| Formula | Case | Functional | Remark | Result |
|---|---|---|---|---|
| clean Cu(111) surface | reaction [C6H5N]H* + SiH2(NEt2)2 → [C6H5N]SiH2(NEt2)* + HNEt2 (SiH2(NEt2)2 = bis(diethylamino)silane) at a full inhibitor layer of aniline (bound by aniline → C6H6N* + ½ H2; 5.4 per nm²), less one molecule per cell,, 1.48 nm² periodic slab model | optB88-vdW//r2SCAN+rVV10 | not checked against measurements; a higher saddle may lie on the way; an unconfirmed saddle | TS energy relative to separated reactants 1.78 eV; activation energy from the adsorbed state 2.58 eV |
| clean Ru(0001) surface | inhibitor layer of (tert-butyl)(dimethylamino)dimethylsilane (bound by SiMe2(tBu)(NMe2) → SiC8H20N* + ½ H2), 1.57 nm² periodic slab model | rev-vdW-DF2//r2SCAN+rVV10 | r2SCAN+rVV10 missed its lab check on layers' densities and losses | saturated surface coverage, with filling stopped when sites run out or the energy gain per further molecule is more than 1.1 eV below that of the first 1.9 molecules per nm² |
| amorphous HfO2 with 6.7×10¹⁴ OH/cm² | reaction O-[C3H9Si]* + ZnEt2 → O-ZnEt* + [C3H9Si]Et (ZnEt2 = diethylzinc) at a full inhibitor layer of (dimethylamino)trimethylsilane (bound by SiMe3(NMe2) + H* → SiC3H9* + C2H7N; 2.5 per nm²), less one molecule per cell,, supercell area 1.19 nm², p_gas = 10 Pa | transition-state theory on optB88-vdW//r2SCAN+rVV10 | not checked against measurements; one patch of a glass that a learned potential made; with estimated vibrations | log10(r_net / s⁻¹) per site at 150 °C, competing reactions neglected -15.6; log10(r_net / s⁻¹) per site at 250 °C, competing reactions neglected -12.7; log10(r_net / s⁻¹) per site at 350 °C, competing reactions neglected -10.8 |
| bare W(110) | reaction [C4H9S]* + AlCl3 → Cl* + [C4H9S]AlCl2* at a full inhibitor layer of butanethiol (bound by BuSH → C4H9S* + ½ H2; 6.1 per nm²), 1.48 nm² cell, gas at 10 Pa | transition-state theory on rev-vdW-DF2//r2SCAN+rVV10 | not checked against measurements; from a constrained structure, not a true saddle; the top may be a constrained point on the way into the layer; with estimated vibrations | log10 of the first-order rate constant for reaction of the adsorbed species, in s⁻¹, at 250 °C -15.9 |
| TiN(111) whose next N layer is entirely O, with one O in three carrying H, and with the surface product of O-H* + WF6 → O-WF5* + HF | H2 adsorbed, 0.93 nm² periodic slab model | transition-state theory on optB88-vdW//r2SCAN+rVV10 | not checked against measurements | Arrhenius activation energy for molecular desorption (250 °C) 0.03 eV; log10 of the molecular desorption rate constant in s⁻¹ at 150 °C 11.9; log10 of the molecular desorption rate constant in s⁻¹ at 250 °C 12.0; log10 of the molecular desorption rate constant in s⁻¹ at 350 °C 12.0; log10 of the molecular desorption rate constant in s⁻¹ at 450 °C 12.0 |
| amorphous SiO2 with 4.1 OH per nm² | reaction O-[C3H9Si]* + NiCp2 → O-Ni(C5H5)* + [C3H9Si]C5H5 (NiCp2 = bis(cyclopentadienyl)nickel) at a full inhibitor layer of (dimethylamino)trimethylsilane (bound by SiMe3(NMe2) + H* → SiC3H9* + C2H7N; 2.8 per nm²), 1.45 nm² cell | optB88-vdW//r2SCAN+rVV10 | not checked against measurements; one patch of a glass that a learned potential made; the slab has a lower form | TS energy relative to separated reactants 2.51 eV; activation energy from the adsorbed state 3.26 eV; ΔE_rxn (separated reactants → separated products) 1.77 eV |